First-principles data

At the r2SCAN meta-GGA level, Mo2Be3B2 (molybdenum beryllium boride) (No. 12) shows a volume per atom of 9.3 A^3/atom. At the r²SCAN+rVV10 level, BaRe2O8 (barium rhenium oxide) (No. 164) shows a volume per atom of 17.6 A^3/atom. According to r2SCAN meta-GGA, ordered La3In0.75Ga0.25 (No. 123) has a volume per atom of 32.1 A^3/atom. According to r2SCAN meta-GGA, V3W3Mo (P-1) has a volume per atom of 14.7 A^3/atom. According to r2SCAN meta-GGA, Ba3Ag3Ga8 intermetallic (No. 71) has a volume per atom of 22.9 A^3/atom. According to r2SCAN meta-GGA, TiNiAl2 intermetallic (No. 123) has a volume per atom of 14.0 A^3/atom. At the r²SCAN+rVV10 level, C2H5N3S2 (P21) shows a volume per atom of 10.8 A^3/atom. According to r2SCAN meta-GGA, Ba2Cu3RhF12 (R-3m) has a volume per atom of 14.5 A^3/atom. At the r2SCAN meta-GGA level, Pt2Cu5Au2 intermetallic (No. 12) shows a volume per atom of 14.0 A^3/atom. At the r2SCAN meta-GGA level, ScMg6Zn6 intermetallic (No. 71) shows a volume per atom of 17.8 A^3/atom. At the r2SCAN meta-GGA level, K2TlCdF5 (potassium thallium cadmium fluoride) (No. 71) shows a volume per atom of 18.7 A^3/atom. According to r2SCAN meta-GGA, NaBeCrS3 (sodium beryllium chromium sulfide) (No. 63) has a volume per atom of 17.5 A^3/atom.